| Formula | Symmetry | System | Functional | Result |
|---|---|---|---|---|
| Fe7ZnC | I-4m2 | - | r²SCAN | maximum magnetic moment on an individual atom 3.06 Bohr magnetons; saturation magnetization 2.03 T; magnitude of the spin polarisation of the Fermi-level density of states 31 %; energy gain of the FM state over the most stable alternative spin configuration 155 meV per magnetic atom |
| CsCd2Zn2Sb3 | P63/mmc | - | r2SCAN+rVV10 | ΔH<sub>f</sub> -0.2 eV/atom |
| C14 MgCo2 | P63/mmc | double counting: fixed, kelvin: 600 | PBEsol+DMFT at 600 K with a fixed double counting | magnetic-ion contribution to the states at the poorer edge of the DMFT gap (0 if there is no gap or a wide band sets it) 0.0 % |
| Y<sub>2</sub>Mg<sub>6</sub>S<sub>9</sub> | C2/m | - | HSE | calculated energy band gap 2.9 eV |
| Co2ClF3 | R-3m | - | r2SCAN+U | ρ 3.75 g cm⁻³ |
| AgFe<sub>2</sub>O<sub>4</sub> | P-1 | double counting: following, kelvin: 600 | PBEsol+DMFT at 600 K | magnetic-ion contribution to the states at the poorer edge of the DMFT gap (0 if there is no gap or a wide band sets it) 19 % |
| Cs7Sn4I3 | P-43m | - | r2SCAN+rVV10 | ΔH<sub>f</sub> -0.9 eV/atom |
| lanthanum oxysulfate | I-42m | - | GGA-PBE | ΔH<sub>f</sub> -2.6 eV/atom |
| Bi<sub>2</sub>AlS<sub>2</sub>Br<sub>5</sub> | P-1 | - | r2SCAN+D4 | average volume per atom 33 Å³/atom |
| VReAs<sub>2</sub> | P2<sub>1</sub>/m | - | r²SCAN | maximum magnetic moment on an individual atom 1.69 Bohr magnetons; saturation magnetization 0.00 T; magnitude of the spin polarisation of the Fermi-level density of states 0.0 %; energy gain of the FM state over the most stable alternative spin configuration -119 meV per magnetic atom |
| BaSrS4 | C2 | - | r²SCAN | ΔH<sub>f</sub> -1.6 eV/atom |
| potassium tetraperoxoniobate | I-42m | - | r²SCAN | ΔH<sub>f</sub> -1.5 eV/atom |
| Li<sub>2</sub>CuBr<sub>4</sub> | C2/m | - | r²SCAN | ΔH<sub>f</sub> -1.2 eV/atom |
| TlCuCoWO<sub>6</sub> | P1 | - | r2SCAN+U | average volume per atom 14 Å³/atom |
| Ba<sub>2</sub>MnPoO<sub>6</sub> | Fm-3m | - | r2SCAN+U | ρ 7.43 g cm⁻³; signed distance to the hull of all other phases (positive above) 25 meV atom⁻¹ |
| Sr<sub>2</sub>YN<sub>2</sub>Cl | R-3m | - | r²SCAN | net magnetic moment μ 0.0 Bohr magnetons per atom |